With harmonic transition-state theory on r2SCAN+rVV10//rev-vdW-DF2, we obtain for the splitting of adsorbed N$_2$ into 2 adsorbed nitrogen atoms on the iridium (111) surface carrying 7.8 NH species per square nanometer (slab cell with a surface area of 1.03 nm²) (remark: the same calculation in rev-vdW-DF2 missed its lab check on clean surfaces' barriers; the layer rearranges into a higher form than its reference, and a lower one may exist; the layer has a lower arrangement that the search missed) a log10 of the forward rate constant in s⁻¹ (200 °C) of -26.2, a log10 of the forward rate constant in s⁻¹ (300 °C) of -19.5 and a log10 of the forward rate constant in s⁻¹ (400 °C) of -14.8.